First-principles data

At the r2SCAN on HSE06 geometries level, a Mn-for-Ga substitution complexed with a Sc-for-Ga substitution in alpha-GaN (charge +2, spin 1, about Cs symmetry, nucleus: Ga with 4 N at 1.92 to 2.08 Å, 3.19 Å from the atom with the most spin) shows an e²qQ/h for ⁶⁹Ga of 34.5 MHz and an atomic spin population (Voronoi partitioning) of 0.009 electrons.